Ta₁₂O₁₁ in P4/mmm by r²SCAN → total magnetic moment per atom 0.0 μB per atom
Sc₂WCoOs₄B₂ in P4/mbm by GGA-PBEsol → rigidity modulus 146 GPa, Young modulus 374 GPa
CuMgCoO3 in C2 by r2SCAN+U → largest local moment 2.55 μB, magnetisation μ_0M 0.00 T, energy of the lowest non-ferromagnetic order relative to the ferromagnetic state -11 meV per magnetic atom
Na₄Cd₂Bi₂O in I4/mmm by r2SCAN+rVV10 → B_0 32 GPa
BaBiSbSe₂ in P2₁/m by r²SCAN → theoretical density 5.86 g/cm^3, E_hull (compound itself excluded from the hull) 37 meV/atom, cohesive energy 3.47 eV/atom, density of states at the Fermi level 0.02 per eV per atom
Ca₄HfSi₄O₁₄·5H₂O in P1 by r2SCAN+rVV10 → E_form -2.4 eV/atom
Co₂Ga₃ in I4/mmm by LDA → E_form -0.2 eV/atom
Cu4SiO6 in C222 by r2SCAN+U → theoretical density 5.22 g/cm^3
CsCl-type PdBe by GGA-PBEsol → total magnetic moment per atom 0.0 μB per atom
CoNi2B in Pnma, double counting: fixed, bands: r2scan, kelvin: 600 by r2SCAN+DMFT at 600 K with a fixed double counting → magnetic-ion character at the poorer band edge in DMFT, set to 0 if gapless or if a wide band determines the gap 0.00 %
HgCdO₂ in R3̄m by HSE06 → computed minimum direct band gap 1.93 eV
Al₃C₂ in P3̄m1 by r²SCAN → E_form -0.2 eV/atom
Cu₄IrO₄ in I4/mmm by r²SCAN → theoretical density 7.26 g/cm^3, E_hull (compound itself excluded from the hull) 276 meV/atom, cohesive energy 4.19 eV/atom, density of states at the Fermi level 0.39 per eV per atom
BaNiTiO₄ in P1̄ by r2SCAN+U → E_form -2.7 eV/atom
LiCuMgSiS₄ in I4̄ by HSE06 → computed band gap E_g 3.7 eV
CsNa₂SbSe₄ in I4̄2m by r2SCAN+rVV10 → V/N 33 Å3/atom